Calculated properties

crystal & space group & case & method & remark & result \\
\hline
Al⁺ formation with allyl radical loss by electron impact in the gas phase (e + Al(C3H5) → Al⁺ + C3H5 + 2e) & - & - & B2GP-PLYP-D3(BJ)//ωB97X-D3(BJ) & not checked against measurements & thermochemical threshold energy at 0 K 8.51 eV \\
wurtzite Al0.75Sc0.25N co-doped with Mg (8.33% of cation sites) and Hf (8.33% of cation sites) & - & zero pressure, one Al28Sc12Hf4Mg4N48 SQS & HSE06 & the same calculation in r2SCAN+rVV10 missed its lab check & electromechanical coupling kt² 25.1 % \\
InGaZnO4 (amorphous, quench rate = 270 K/ps) & - & Zn atom (neighbours O at 1.86, 1.88 and 1.89 Å; nearest metal Zn at 3.09 Å; 2.22 Å from the defect) at an O vacancy (charge +2; the missing O was bonded to 1 Ga and 2 Zn; nearest metals Zn at 2.2 Å, Zn at 2.4 Å, Ga at 2.5 Å, Ga at 2.7 Å and Ga at 2.7 Å) & LAK on r2SCAN geometries & such values missed their lab check; a learned potential made the glass; includes a lasting rearrangement of the glass & quadrupole coupling C_Q of ⁶⁷Zn 60.7 MHz; field-gradient asymmetry η 0.06 \\
cubic In3AlAs4 & P-43m, cubic & Na(i), atomically ordered alloy & DD-RSH-CAM & a lower state may be missing; this method missed its lab check & highest stable charge 1 e; lowest stable charge 0.00 e \\
Zn0.67Mg0.33O (wurtzite), Al content 4.17% of cation sites, compensating cation vacancies 2.08% of cation sites & - & zero pressure, one Zn29Mg16Al2O48 SQS & r2SCAN+rVV10 & this method missed its lab check & optical permittivity perpendicular to c 3.56; optical permittivity along c 3.62 \\
mono-H-terminated Si(111), one H per top-layer Si & - & etch step (*Si)3SiH + H2O(g) → (*Si)2SiH(OH) + *SiH (H2O breaking the Si-Si back bond), 1.15 nm² surface cell & transition-state theory on ωB97M-V//r2SCAN+rVV10 with a CCSD(T) cluster correction & r2SCAN+rVV10 missed its lab check on barriers & log10 of the rate of crossing the barrier in s⁻¹ (from the gas at 1 Torr, per free site, 25 °C) -29.3; log10 of the rate of crossing the barrier in s⁻¹ (from the gas at 1 Torr, per free site, 250 °C) -15.7; log10 of the rate of crossing the barrier in s⁻¹ (from the gas at 1 Torr, per free site, 600 °C) -8.3 \\
polar orthorhombic (Pca21) ZrO2 with Gd on 18.8% of the cation sites and compensating vacancies on 4.69% of the O sites & - & stress-free, one quasi-random Zr26Gd6O61 cell & r²SCAN & not checked against measurements; the polar phase is strongly distorted; a more distorted form of the stress-free polar phase is lower & mean optical permittivity 4.82 \\
am-In2O3 & - & 108 O atoms, undefected host, quenched structure no. 2 & r2SCAN with semicore states & such values missed their lab check; a learned potential made the glass & mean size of the quadrupole coupling C_Q of ¹⁷O (over all) 3.30 MHz; mean size of the quadrupole coupling C_Q of ¹⁷O (over the 45 bonded to 3 metals) 4.76 MHz; mean size of the quadrupole coupling C_Q of ¹⁷O (over the 62 bonded to 4 metals) 2.27 MHz \\